DFT results

We ran r²SCAN+rVV10 on substitutional Mg on the Cu site at the coincidence-site-lattice interface between Al-terminated θ-CuAl<sub>2</sub>(001) and bilayer graphene (most favourable site, one solute atom every 1.08 nm², surface cells coinciding 3:20, rotation angle 15°, graphene strained 3.5%/-0.4%) (remark: an idealized interface, with no sites tried inside the graphene) and found that its r<sub>min</sub>(Mg–C) measured from the solute is 2.57 angstrom, its r<sub>min</sub>(Mg–Al) measured from the solute is 2.77 angstrom, its Bader charge of the Mg solute is 1.49 e and its V<sub>Voronoi</sub> of the Mg solute is 19.5 Å3.